First-principles data

With B3LYP-D4/C-PCM with no outer waters, we obtain for aqueous-phase [Mg(NO3)(OH)(H2O)4] (octahedral, singlet, ligand bound by 1 O; ligand, in any protonation state: nitrate) a highest harmonic wavenumber of 3841 cm-1. Calculations on aqueous [Te(C4H2O6)(OH)4]²⁻ (octahedral, singlet, ligand bound by 2 alcohol O; ligand, in any protonation state: L-tartrate) with B3LYP-D4/C-PCM with no outer waters yield a highest harmonic wavenumber of 3732 cm-1. With B3LYP-D4/C-PCM with no outer waters, we obtain for the aqueous species Zr(C2H5O2)(OH)(H2O)5²⁺ (distorted capped octahedral, singlet, ligand bound by 1 alcohol O, protonated at alcohol O; ligand, in any protonation state: ethylene glycol) a highest harmonic wavenumber of 3842 cm-1. Calculations on aqueous [Hf(C4H4O5)(H2O)5]²⁺ (dodecahedral, singlet, ligand bound by 1 alcohol O and 2 carboxyl O, protonated at carboxyl O; ligand, in any protonation state: L-malate) with B3LYP-D4/C-PCM with no outer waters yield a highest harmonic wavenumber of 3821 cm-1. With B3LYP-D4/C-PCM with no outer waters, we obtain for aqueous-phase [NbO(H2PO4)2(OH)(H2O)2] (distorted octahedral, singlet, ligand bound by 2 phosphoryl O, protonated at phosphoryl O ×4; ligand, in any protonation state: phosphate) a highest harmonic wavenumber of 3803 cm-1. Calculations on aqueous [Al(C8H4O4)(H2O)4]⁺ (octahedral, singlet, ligand bound by 2 carboxyl O; ligand, in any protonation state: phthalate) with B3LYP-D4/C-PCM with no outer waters yield a highest harmonic wavenumber of 3810 cm-1. Calculations on aqueous [V(C2H5O7P2)(OH)(H2O)3]⁻ (octahedral, triplet, ligand bound by 2 phosphoryl O, protonated at alcohol O and phosphoryl O; ligand, in any protonation state: 1-hydroxyethane-1,1-diphosphonate) with B3LYP-D4/C-PCM with no outer waters yield a highest harmonic wavenumber of 3820 cm-1. Calculations on aqueous-phase [TeO(C2H5NO2)(OH)2] (seesaw, singlet, ligand bound by 1 carboxyl O, protonated at amine N; ligand, in any protonation state: glycinate) with B3LYP-D4/C-PCM with no outer waters yield a highest harmonic wavenumber of 3723 cm-1. With B3LYP-D4/C-PCM with no outer waters, we obtain for the aqueous species CrBr(H2O)5²⁺ (spin-3/2 octahedral complex) a highest harmonic wavenumber of 3790 cm-1. Calculations on aqueous-phase [Sb(C10H13N2O8)] (roughly square pyramidal, singlet, ligand bound by 2 amine N and 3 carboxyl O, protonated at carboxyl O; ligand, in any protonation state: ethylenediaminetetraacetate) with B3LYP-D4/C-PCM with no outer waters yield a highest harmonic wavenumber of 3686 cm-1. Calculations on [WF(OH)4(H2O)]- in aqueous media (triplet state, octahedral geometry) with B3LYP-D4/C-PCM with no outer waters yield a highest harmonic wavenumber of 3818 cm-1. Calculations on aqueous [Ga(C3H4N2)2(OH)(H2O)3]²⁺ (octahedral, singlet, ligand bound by 2 ring N, protonated at ring N ×2; ligand, in any protonation state: pyrazole) with B3LYP-D4/C-PCM with no outer waters yield a highest harmonic wavenumber of 3815 cm-1. Calculations on aqueous [Y(NO3)(OH)(H2O)5]⁺ (distorted dodecahedral, singlet, ligand bound by 2 O; ligand, in any protonation state: nitrate) with B3LYP-D4/C-PCM with no outer waters yield a highest harmonic wavenumber of 3836 cm-1. Calculations on [Cd(SO4)2(H2O)4]²⁻ dissolved in water (octahedral, singlet, ligand bound by 2 sulfuryl O; ligand, in any protonation state: sulfate) with B3LYP-D4/C-PCM with no outer waters yield a highest harmonic wavenumber of 3806 cm-1. With B3LYP-D4/C-PCM with no outer waters, we obtain for [WO2(C2HO4)(C2O4)(OH)]²⁻ dissolved in water (distorted octahedral, singlet, ligand bound by 3 carboxyl O, protonated at carboxyl O; ligand, in any protonation state: oxalate) a highest harmonic wavenumber of 3586 cm-1. With B3LYP-D4/C-PCM with no outer waters, we obtain for [Cu(C9H6NO)(H2O)4]+ in water (octahedral, doublet, ligand bound by 1 phenolic O and 1 ring N; ligand, in any protonation state: 8-hydroxyquinolinate) a highest harmonic wavenumber of 3846 cm-1.